{"formula": "TiVGe", "sg": "I4/mmm", "xc": "DFT-LDA", "density of states within about 0.2 eV of the Fermi level [states/eV per atom]": 0.600}
{"formula": "AgSnF6", "sg": "P-1", "case": "under biaxial strain of +3% in the (001) plane", "xc": "GGA-PBEsol", "density of states within about 0.2 eV of the Fermi level [states/eV per atom]": 0.588, "energy relative to the unstrained cell [meV/atom]": 0.847, "mean in-plane stress, positive in tension [GPa]": 0.289}
{"formula": "Hf3TiCN3", "sg": "P4mm", "xc": "r²SCAN", "density of states within about 0.2 eV of the Fermi level [states/eV per atom]": 0.312}
{"formula": "ScNbP2", "sg": "R-3m", "xc": "GGA-PBEsol", "density of states within about 0.2 eV of the Fermi level [states/eV per atom]": 0.378, "mean Fermi velocity [10⁵ m/s]": 4.836, "shear modulus (Hill average) [GPa]": 84.38, "Young's modulus (Hill average) [GPa]": 211.1, "elastic constant C11 [GPa]": 251.1, "elastic constant C12 [GPa]": 69.85}
{"formula": "TiNbSi", "sg": "P4/nmm", "xc": "optB88-vdW", "density of states within about 0.2 eV of the Fermi level [states/eV per atom]": 0.636}
{"formula": "W2MoC3", "sg": "Cm", "xc": "GGA-PBEsol", "density of states within about 0.2 eV of the Fermi level [states/eV per atom]": 0.174, "shear modulus (Hill average) [GPa]": 283.0, "Young's modulus (Hill average) [GPa]": 686.1, "Drude plasma energy (mean over directions) [eV]": 3.649, "resistivity times mean free path, ρλ (mean over directions) [10⁻¹⁶ Ω m²]": 21.00, "Poisson's ratio (Hill average)": 0.212}
{"formula": "MoAl", "sg": "Cmcm", "xc": "optB88-vdW", "density of states within about 0.2 eV of the Fermi level [states/eV per atom]": 0.748, "mean Fermi velocity [10⁵ m/s]": 3.502}
{"formula": "Ru2Ge", "sg": "P-62m", "xc": "optB88-vdW", "density of states within about 0.2 eV of the Fermi level [states/eV per atom]": 0.884}
{"formula": "LaAl3", "sg": "Pmmn", "xc": "HSE12s", "density of states within about 0.2 eV of the Fermi level [states/eV per atom]": 0.317}
{"formula": "hexagonal Co3N", "case": "-0.75% [0001] uniaxial strain", "xc": "DFT-LDA", "density of states within about 0.2 eV of the Fermi level [states/eV per atom]": 1.331, "spin polarisation near the Fermi level [%]": -37.34, "largest spin moment on one atom [μB]": 0.767}
{"formula": "ScNb5", "sg": "Cmmm", "xc": "OFR2", "density of states within about 0.2 eV of the Fermi level [states/eV per atom]": 1.555}
{"formula": "B2 NiAl", "sg": "Pm-3m", "xc": "r²SCAN", "density of states within about 0.2 eV of the Fermi level [states/eV per atom]": 0.406, "mean Fermi velocity [10⁵ m/s]": 7.100}
{"formula": "MgAlIn2", "sg": "I-4m2", "case": "under biaxial strain of +3% in the (001) plane", "xc": "DFT-LDA", "density of states within about 0.2 eV of the Fermi level [states/eV per atom]": 0.391, "mean Fermi velocity [10⁵ m/s]": 12.31, "mean in-plane stress, positive in tension [GPa]": 0.914}
{"formula": "Y2RuCo3", "sg": "R-3m", "case": "using the Sc2RuCo3 cell parameters", "xc": "HSE", "density of states within about 0.2 eV of the Fermi level [states/eV per atom]": 0.305, "spin polarisation near the Fermi level [%]": -18.47, "largest spin moment on one atom [μB]": 1.945}
{"formula": "BaCuAs2", "sg": "Cmcm", "case": "under biaxial strain of -1% in the (001) plane", "xc": "GGA-PBEsol", "density of states within about 0.2 eV of the Fermi level [states/eV per atom]": 0.334, "energy relative to the unstrained cell [meV/atom]": 1.806, "mean in-plane stress, positive in tension [GPa]": -1.306}
{"formula": "CaScGe2", "sg": "Amm2", "xc": "AM05", "density of states within about 0.2 eV of the Fermi level [states/eV per atom]": 0.599, "mean Fermi velocity [10⁵ m/s]": 3.672}
{"formula": "SrMg2InSn", "sg": "I4mm", "xc": "HSE", "density of states within about 0.2 eV of the Fermi level [states/eV per atom]": 0.219, "shear modulus (Hill average) [GPa]": 30.11, "Young's modulus (Hill average) [GPa]": 72.41, "elastic constant C11 [GPa]": 76.13, "elastic constant C12 [GPa]": 18.97, "elastic constant C13 [GPa]": 20.75}
{"formula": "TiAuIn2", "sg": "P4/mmm", "case": "-1.2% [001] uniaxial strain", "xc": "MS2", "density of states within about 0.2 eV of the Fermi level [states/eV per atom]": 0.531, "mean Fermi velocity [10⁵ m/s]": 4.540, "energy relative to the unstrained cell [meV/atom]": 0.998, "uniaxial stress, positive in tension [GPa]": -1.321}
{"formula": "SrPd2P4", "sg": "I4/mmm", "xc": "WC", "density of states within about 0.2 eV of the Fermi level [states/eV per atom]": 0.174}
{"formula": "YPdRhGe2", "sg": "I-4m2", "xc": "LAK", "density of states within about 0.2 eV of the Fermi level [states/eV per atom]": 0.628}
{"formula": "NbSbS", "sg": "Immm", "xc": "r2SCAN+D3(BJ)+SOC", "density of states within about 0.2 eV of the Fermi level [states/eV per atom]": 0.744}
{"formula": "MgPdCuGe", "sg": "F-43m", "xc": "HSE", "density of states within about 0.2 eV of the Fermi level [states/eV per atom]": 0.222, "mean Fermi velocity [10⁵ m/s]": 11.65}
{"formula": "Nb2Ru", "sg": "I4/mmm", "xc": "GGA-PBEsol", "density of states within about 0.2 eV of the Fermi level [states/eV per atom]": 0.927, "mean Fermi velocity [10⁵ m/s]": 4.092, "shear modulus (Hill average) [GPa]": 60.47, "Young's modulus (Hill average) [GPa]": 166.9, "elastic constant C11 [GPa]": 299.8, "elastic constant C12 [GPa]": 244.7}
{"formula": "Y2PdAg", "sg": "P4/mmm", "xc": "r²SCAN", "remark": "doubtful", "density of states within about 0.2 eV of the Fermi level [states/eV per atom]": 0.643}
{"formula": "LiCu2Si", "sg": "Fm-3m", "case": "under 15 GPa", "xc": "r²SCAN", "density of states within about 0.2 eV of the Fermi level [states/eV per atom]": 0.197, "mean Fermi velocity [10⁵ m/s]": 11.51}
{"formula": "V2Cu", "sg": "P2_1/m", "xc": "optB86b-vdW", "density of states within about 0.2 eV of the Fermi level [states/eV per atom]": 1.069}
{"formula": "ordered Fe3Sn0.5Ge0.5", "sg": "P4/mmm", "case": "using the Fe6GaGe cell parameters", "xc": "HSE", "remark": "doubtful: it relaxed to a cell whose proportions differ from the given one's by over 8%", "density of states within about 0.2 eV of the Fermi level [states/eV per atom]": 0.332, "spin polarisation near the Fermi level [%]": -27.77, "largest spin moment on one atom [μB]": 3.087}
{"formula": "ScAu2Cd", "sg": "Fm-3m", "xc": "WC", "density of states within about 0.2 eV of the Fermi level [states/eV per atom]": 0.518, "mean Fermi velocity [10⁵ m/s]": 6.982}
{"formula": "Sn3SSe2Te3", "sg": "P3m1", "xc": "rVV10", "density of states within about 0.2 eV of the Fermi level [states/eV per atom]": 0.568}
{"formula": "Ta2Mo3C2N3", "sg": "P-6m2", "xc": "r²SCAN", "density of states within about 0.2 eV of the Fermi level [states/eV per atom]": 0.271}
{"formula": "ordered Si0.5Ge0.125Sn0.375", "sg": "P2", "xc": "GGA-PBEsol", "density of states within about 0.2 eV of the Fermi level [states/eV per atom]": 0.040}
{"formula": "MgGa2", "sg": "P6/mmm", "xc": "r2SCAN-L", "density of states within about 0.2 eV of the Fermi level [states/eV per atom]": 0.340}